DFT results

zirconium germanate (ZrGeO4) [#141], (110) surface plane, 11.9 Å film by r2SCAN+rVV10 => specific surface energy 1.5 J/m^2
PtPd2Cu [Cmcm], (001) surface, 5.7 Å film by PBEsol => specific surface energy 2.0 J/m^2